PBEsol ΔSCF on HSE06 geometries predicts that a Hf atom (bonded to 6 O at 1.95 to 2.33 Å; 2.2 Å from the defect's centre; 1.1 Å into the monoclinic HfO2 from the interface) at an O vacancy (charge +1; spin moment 1 μB; 0.8 Å into the monoclinic HfO2 from the interface) in a stack of HfO2 (monoclinic, (001) orientation) on SiO2 (amorphous) (remark: atoms' shifts narrowly missed their lab check; one small model of the interface; includes a move of the unpaired electrons, which photoemission may not show; the frozen core made Hf's shifts 21% too large in test molecules) has a final-state (screening) contribution to the Hf 4f binding energy shift relative to the same atom in the defect-free structure of -0.44 eV.